[r2SCAN meta-GGA] NbFe8Al3 in P3m1, No. 156 (remark: metallic, and in good metals electrons carry most of the heat): K/G = 1.78, speed of sound (longitudinal) = 6.01 km s⁻¹, transverse sound velocity = 3.40 km s⁻¹, average elastic wave velocity vm = 3.78 km s⁻¹, θD = 480 K, minimum lattice thermal conductivity κ_min = 1.3 W/mK
[r2SCAN+U] AlCrO4 in Cmmm, No. 65: K/G = 1.62, speed of sound (longitudinal) = 9.61 km s⁻¹, transverse sound velocity = 5.60 km s⁻¹, average elastic wave velocity vm = 6.21 km s⁻¹, θD = 886 K, minimum lattice thermal conductivity κ_min = 2.7 W/mK
[r2SCAN meta-GGA] ScZr2Ni in Cmcm, No. 63 (remark: metallic, and in good metals electrons carry most of the heat): K/G = 2.40, speed of sound (longitudinal) = 4.82 km s⁻¹, transverse sound velocity = 2.49 km s⁻¹, average elastic wave velocity vm = 2.79 km s⁻¹, θD = 307 K, minimum lattice thermal conductivity κ_min = 0.74 W/mK
[r2SCAN meta-GGA] La3NiSi3 in Imm2, No. 44 (remark: metallic, and in good metals electrons carry most of the heat): K/G = 2.07, speed of sound (longitudinal) = 4.53 km s⁻¹, transverse sound velocity = 2.45 km s⁻¹, average elastic wave velocity vm = 2.74 km s⁻¹, θD = 284 K, minimum lattice thermal conductivity κ_min = 0.64 W/mK
[r2SCAN+rVV10] Ba2Ir2SnSi in P4mm (remark: metallic, and in good metals electrons carry most of the heat): K/G = 1.47, speed of sound (longitudinal) = 2.86 km s⁻¹, transverse sound velocity = 1.71 km s⁻¹, average elastic wave velocity vm = 1.89 km s⁻¹, θD = 182 K, minimum lattice thermal conductivity κ_min = 0.37 W/mK
[r2SCAN meta-GGA] NbNi4Rh in F-43m, No. 216 (remark: metallic, and in good metals electrons carry most of the heat): K/G = 1.95, speed of sound (longitudinal) = 6.43 km s⁻¹, transverse sound velocity = 3.55 km s⁻¹, average elastic wave velocity vm = 3.96 km s⁻¹, θD = 514 K, minimum lattice thermal conductivity κ_min = 1.4 W/mK
[r2SCAN+rVV10] NbS2F2 in P-1: K/G = 1.78, speed of sound (longitudinal) = 4.36 km s⁻¹, transverse sound velocity = 2.47 km s⁻¹, average elastic wave velocity vm = 2.74 km s⁻¹, θD = 321 K, minimum lattice thermal conductivity κ_min = 0.80 W/mK
[r2SCAN meta-GGA] Ca5PdZn4 in P4/mmm, No. 123 (remark: metallic, and in good metals electrons carry most of the heat): K/G = 1.77, speed of sound (longitudinal) = 4.25 km s⁻¹, transverse sound velocity = 2.41 km s⁻¹, average elastic wave velocity vm = 2.68 km s⁻¹, θD = 278 K, minimum lattice thermal conductivity κ_min = 0.61 W/mK